Simulation summary

transition-state theory on HSE06-D3(BJ)//r2SCAN+rVV10 predicts that the reaction O-H* + SiH2I2 → O-SiH2I* + HI on OH-terminated amorphous SiO$_{2}$ (4.1 OH nm⁻²) (1.45 nm² cell, gas at 10 Pa) (remark: not checked against measurements; one patch of a glass that a learned potential made; the slab has a lower form) has a log10 of the rate constant of desorption of the gaseous product in s⁻¹ (250 °C) of 13.0.